First-principles data

ωB97X-D3(BJ) run on transition state for gas-phase ligand exchange between BCl(CH2CH3)2 and Zn(C2H5)2 to give B(CH2CH3)3 and Zn(C2H5)Cl, singlet-state reaction finished: incipient Zn–Cl bond distance = 2.52 Å, Mayer's bond order for the nascent zinc-chlorine bond = 0.30